Task: estimate the LAK on r²SCAN geometries result for an In atom (bonded to 5 O; 3.44 Å from the defect) at an O vacancy holding one H (charge -1; as H on metal; the missing O was bonded to 4 In; nearest metals Ga at 1.7 Å, In at 1.7 Å, In at 1.8 Å, In at 3.2 Å and Zn at 3.6 Å) in a-In–Ga–Zn–O with cation ratio In:Ga:Zn = 4:1:1 (remark: such values missed their lab check, which had only other elements; a learned potential made the glass; it may ionize in a larger cell; metals trap two of the electrons, and in HSE06 such forms are almost never as stable as charge +1).
Answer: ¹¹⁵In quadrupolar coupling constant C_Q 168 MHz

Q: What does LAK on r²SCAN geometries give for an In atom (with a share of the trapped electrons; neighbours O at 2.15 and 2.18 Å; nearest metal Zn at 2.85 Å; 1.23 Å from the defect) at an O vacancy (charge 0; the missing O was bonded to 1 In and 3 Zn; nearest metals In at 1.2 Å, Zn at 2.0 Å, Zn at 2.4 Å, Zn at 2.8 Å and Zn at 3.3 Å) in a-In–Ga–Zn–O with cation ratio In:Ga:Zn = 3:1:1 (remark: such values missed their lab check, which had only other elements; a learned potential made the glass; the sign means little, as η is near 1)?
A: The ¹¹⁵In quadrupolar coupling constant C_Q is 441 MHz and the quadrupole asymmetry parameter η is 0.97.

Task: estimate the HSE06 on r²SCAN geometries result for an In atom (bonded to 6 O; 2.80 Å from the defect) at interstitial H (charge -1; as a hydroxyl; nearest metals Ga at 2.7 Å, In at 2.8 Å, In at 2.8 Å, Zn at 2.9 Å and In at 2.9 Å) in non-crystalline InGaZnO₄ (remark: such values missed their lab check, which had only other elements; a learned potential made the glass; it may ionize in a larger cell; metals trap two of the electrons, and in HSE06 such forms are almost never as stable as charge +1).
Answer: ¹¹⁵In quadrupolar coupling constant C_Q 158 MHz

Q: What does LAK on r²SCAN geometries give for an In atom (with a share of the trapped electrons; neighbours O at 2.16, 2.17, 2.26 and 2.27 Å; nearest metal In at 2.79 Å; 3.98 Å from the defect) at interstitial H (charge -1; as a hydroxyl; nearest metals Zn at 2.4 Å, Zn at 2.5 Å, In at 2.8 Å, In at 2.9 Å and In at 2.9 Å) in a-In–Ga–Zn–O with cation ratio In:Ga:Zn = 2:2:1 (remark: such values missed their lab check, which had only other elements; a learned potential made the glass; metals trap two of the electrons, and in HSE06 such forms are almost never as stable as charge +1; includes a lasting rearrangement of the glass; the sign means little, as η is near 1)?
A: The ¹¹⁵In quadrupolar coupling constant C_Q is -282 MHz and the quadrupole asymmetry parameter η is 0.88.